First-principles data

| formula | case | functional | remark | result |
|---|---|---|---|---|
| N at the Σ13 (431) symmetric tilt grain boundary about [-111] in bcc Mo | one segregated atom for every 1.01 nm² of boundary | r²SCAN | only its sign was checked against measurements | Rice-Wang change in the work of separation per solute atom (negative if embrittling) (solute at its most stable site on either fracture surface) -0.94 eV; change in the work of separation per area (solute at its most stable site on either fracture surface) -0.15 J/m² |
| S substituting for Ni at the Σ5 (310)[001] symmetric tilt grain boundary in fluorite NiSi2 | one segregated atom for every 0.92 nm² of boundary | RPBE | not checked against measurements; the fracture surfaces are metastable; the cut leaves faces that lie above the crystal's plain ones | Rice-Wang change in the work of separation per solute atom (negative if embrittling) (solute at its most stable site on either fracture surface) -2.23 eV |
| H at the coincidence interface of Mo(110) with TiN(001) | one solute atom per 0.84 nm², matched at 12:10 surface cells, rotated by 26.2°, TiN strained by -1.9% and -4.1% | RPBE | the same calculation in r2SCAN missed its lab check; an idealized interface, with no sites tried inside the TiN; the fracture surfaces are metastable | Rice-Wang change in the work of separation per solute atom (negative if embrittling) (solute on the Mo fracture surface) -0.62 eV |
| interstitial N at the coincidence interface of Al3Sc(111) with Si-terminated 3C-SiC(111) | A = 1.16 nm² per solute, coincidence lattice of 4:13 surface meshes, azimuthal rotation 13.9°, SiC strained by 4.1% and 4.1% | RPBE | the same calculation in r2SCAN missed its lab check; an idealized interface, with no sites tried inside the SiC; the conductor would break within itself first | Rice-Wang change in the work of separation per solute atom (negative if embrittling) (solute on the Al3Sc fracture surface) 0.94 eV |
| Cl solute atom at a CSL interface of Cu(111) and Ru(0001) | one solute atom per 0.72 nm², with Ru strained -2.7% and -2.7% to fit a 13:12 surface-cell match at 16.1° rotation | RPBE | the same calculation in r2SCAN missed its lab check; an idealized interface, with no sites tried inside the Ru; the conductor would break within itself first | Rice-Wang change in the work of separation per solute atom (negative if embrittling) (solute on the Ru fracture surface) -3.36 eV |
| P_Al substitutional defect at the coincidence interface between Al3Sc(111) and O-terminated SiO2(0001) (α-quartz) | A = 0.87 nm² per solute, coincidence lattice of 3:4 surface meshes, azimuthal rotation 30°, SiO2 strained by 1.7% and 1.7% | r²SCAN | this method missed its lab check; an idealized interface, with no sites tried inside the SiO2; the partner has distorted; a lower structure may exist; the conductor would break within itself first; the fracture surfaces are metastable; the bare oxygen-rich face may have a lower form | Rice-Wang change in the work of separation per solute atom (negative if embrittling) (solute on the Al3Sc fracture surface) 0.46 eV; change in the work of separation per area (solute on the Al3Sc fracture surface) 0.08 J/m² |
| S at the coincidence-site-lattice interface Ir(111)/bcc Ta(110) | one solute atom per 0.77 nm², with Ta strained 0.8% and -1.3% to fit a 6:5 surface-cell match at 19.5° rotation | r²SCAN | this method missed its lab check; an idealized interface, with no sites tried inside the Ta; the conductor would break within itself first | Rice-Wang change in the work of separation per solute atom (negative if embrittling) (solute on the Ta fracture surface) -4.67 eV; change in the work of separation per area (solute on the Ta fracture surface) -0.97 J/m² |
| B interstitial at the coincidence-lattice interface between Al3Sc(111) and Ru(0001) | one solute atom per 0.87 nm², with Ru strained 2.7% and 2.7% to fit a 3:13 surface-cell match at 16.1° rotation | PBEsol | the same calculation in r2SCAN missed its lab check; an idealized interface, with no sites tried inside the Ru; the conductor would break within itself first | Rice-Wang change in the work of separation per solute atom (negative if embrittling) (solute on the Ru fracture surface) -0.45 eV |
| S substituting for Ni at the coincidence interface of Pnma NiSi(010) with Ta-terminated WC-type TaN(0001) | one solute atom per 1.42 nm², matched at 5:19 surface cells, rotated by 7.4°, TaN strained by 3.5% and -3% | PBEsol | the same calculation in r2SCAN missed its lab check; an idealized interface, with no sites tried inside the TaN; the conductor would break within itself first | Rice-Wang change in the work of separation per solute atom (negative if embrittling) (solute on the NiSi fracture surface) -2.17 eV |
| Sb substituting for Si at the (211) twin boundary in C11b WSi2 | one solute atom per 0.85 nm² | r²SCAN | not checked against measurements | Rice-Wang change in the work of separation per solute atom (negative if embrittling) (solute at its most stable site on either fracture surface) -2.21 eV; change in the work of separation per area (solute at its most stable site on either fracture surface) -0.41 J/m²; free-surface segregation energy from a substitutional site in bulk WSi2 (negative if bound) (solute at its most stable site on either fracture surface) -3.44 eV |
| Ti at the Σ5 (001) twist grain boundary in fcc Cu | one solute atom per 0.64 nm² | r²SCAN | only its sign was checked against measurements | Rice-Wang change in the work of separation per solute atom (negative if embrittling) (solute left where the cleavage finds it) 0.54 eV; change in the work of separation per area (solute left where the cleavage finds it) 0.14 J/m² |
| interstitial O at the coincidence interface of B20 CoSi(001) with Ti(0001) | one solute atom per 1.15 nm², matched at 6:15 surface cells, rotated by 0°, Ti strained by 3.4% and -0.5% | PBEsol | the same calculation in r2SCAN missed its lab check; an idealized interface, with no sites tried inside the Ti; the partner has distorted; the interface was relaxed in a higher electronic state; the conductor would break within itself first | Rice-Wang change in the work of separation per solute atom (negative if embrittling) (solute on the CoSi fracture surface) 1.95 eV |
| C substituting for Si at the coincidence interface of Si-terminated NiSi2(111) with Ti-terminated TiN(111) | A = 0.88 nm² per solute, coincidence lattice of 7:12 surface meshes, azimuthal rotation 10.9°, TiN strained by -2.8% and -2.8% | r²SCAN | this method missed its lab check; an idealized interface, with no sites tried inside the TiN; the conductor would break within itself first | Rice-Wang change in the work of separation per solute atom (negative if embrittling) (solute on the TiN fracture surface) -0.58 eV; change in the work of separation per area (solute on the TiN fracture surface) -0.11 J/m² |
| Al-doped Ir Σ5 (210)[001] symmetric tilt grain boundary (fcc) | one segregated atom for every 0.83 nm² of boundary | r²SCAN | only its sign was checked against measurements; the fracture surfaces are metastable | Rice-Wang change in the work of separation per solute atom (negative if embrittling) (solute at its most stable site on either fracture surface) -0.57 eV; change in the work of separation per area (solute at its most stable site on either fracture surface) -0.11 J/m² |
| substitutional Mn on W sites at the WSi2(110)/TiN(111) interface (tetragonal WSi2, Ti-terminated TiN) | A = 0.71 nm² per solute, coincidence lattice of 4:9 surface meshes, azimuthal rotation 0.2°, TiN strained by 1.2% and 0.4% | r²SCAN | this method missed its lab check; an idealized interface, with no sites tried inside the TiN; the conductor would break within itself first | Rice-Wang change in the work of separation per solute atom (negative if embrittling) (solute on the WSi2 fracture surface) -0.66 eV; change in the work of separation per area (solute on the WSi2 fracture surface) -0.15 J/m² |
| S_Ni substitutional defect at the (111) twin boundary in MnP-type NiSi | one segregated atom for every 1.14 nm² of boundary | r²SCAN | not checked against measurements; the cut leaves faces that lie above the crystal's plain ones | Rice-Wang change in the work of separation per solute atom (negative if embrittling) (solute at its most stable site on either fracture surface) -3.13 eV; change in the work of separation per area (solute at its most stable site on either fracture surface) -0.44 J/m²; free-surface segregation energy from a substitutional site in bulk NiSi (negative if bound) (solute at its most stable site on either fracture surface) -4.82 eV |
| Zr at the (10-12)[1-210] symmetric tilt grain boundary in hcp Ru | one solute atom per 0.69 nm² | r²SCAN | only its sign was checked against measurements | Rice-Wang change in the work of separation per solute atom (negative if embrittling) (solute at its most stable site on either fracture surface) -0.58 eV; change in the work of separation per area (solute at its most stable site on either fracture surface) -0.14 J/m² |
| interstitial carbon at the coincidence interface joining the (110) face of tetragonal MoSi2 to the nitrogen-terminated (0001) face of TaN in the WC structure | A = 0.71 nm² per solute, coincidence lattice of 4:9 surface meshes, azimuthal rotation 0.1°, TaN strained by 2.8% and 2.5% | PBEsol | the same calculation in r2SCAN missed its lab check; an idealized interface, with no sites tried inside the TaN; the fracture surfaces are metastable | Rice-Wang change in the work of separation per solute atom (negative if embrittling) (solute on the TaN fracture surface) 1.67 eV |
| interstitial H at the metastable form of the coincidence interface of Si-terminated NiSi2(111) with O-terminated α-quartz SiO2(0001) | A = 0.88 nm² per solute, coincidence lattice of 7:4 surface meshes, azimuthal rotation 19.1°, SiO2 strained by 2.4% and 2.4% | r²SCAN | this method missed its lab check; an idealized interface, with no sites tried inside the SiO2; the partner has distorted; the clean interface may be only metastable; the fracture surfaces are metastable; the conductor would break within itself first; the bare oxygen-rich face may have a lower form | Rice-Wang change in the work of separation per solute atom (negative if embrittling) (solute on the NiSi2 fracture surface) -0.23 eV; change in the work of separation per area (solute on the NiSi2 fracture surface) -0.04 J/m² |
| interstitial N segregated to the B20 CoSi(001)/TiN(111) interface with Ti termination of the TiN | A = 1.15 nm² per solute, coincidence lattice of 6:15 surface meshes, azimuthal rotation 0°, TiN strained by 1.5% and -2.4% | PBEsol | the same calculation in r2SCAN missed its lab check; an idealized interface, with no sites tried inside the TiN; the interface was relaxed in a higher electronic state; the conductor would break within itself first | Rice-Wang change in the work of separation per solute atom (negative if embrittling) (solute on the CoSi fracture surface) 0.84 eV |
| interstitial C solute at the symmetric tilt grain boundary of θ-CuAl2 with boundary plane (101) and tilt axis [010] | one segregated atom for every 0.92 nm² of boundary | PBEsol | not checked against measurements; a lower structure of the clean boundary exists | Rice-Wang change in the work of separation per solute atom (negative if embrittling) (solute at its most stable site on either fracture surface) 0.40 eV |
| Si on the Al site at the coincidence interface between Al3Sc(111) and N-terminated TaN(0001) in the WC structure | A = 0.87 nm² per solute, coincidence lattice of 1:4 surface meshes, azimuthal rotation 0°, TaN strained by -1.6% and -1.6% | PBEsol | the same calculation in r2SCAN missed its lab check; an idealized interface, with no sites tried inside the TaN; the conductor would break within itself first; the fracture surfaces are metastable | Rice-Wang change in the work of separation per solute atom (negative if embrittling) (solute on the Al3Sc fracture surface) -0.39 eV |
| N at the coincidence interface of Ir(111) with N-terminated wurtzite AlN(000-1) | A = 0.77 nm² per solute, coincidence lattice of 4:3 surface meshes, azimuthal rotation 30°, AlN strained by 1% and 1% | PBEsol | the same calculation in r2SCAN missed its lab check; an idealized interface, with no sites tried inside the AlN | Rice-Wang change in the work of separation per solute atom (negative if embrittling) (solute on the Ir fracture surface) -2.74 eV |
| F segregated to the coincidence interface between W(001) and TiN(001) | A = 0.80 nm² per solute, coincidence lattice of 8:9 surface meshes, azimuthal rotation 45°, TiN strained by -0.2% and -0.2% | RPBE | the same calculation in r2SCAN missed its lab check; an idealized interface, with no sites tried inside the TiN | Rice-Wang change in the work of separation per solute atom (negative if embrittling) (solute on the W fracture surface) -2.32 eV |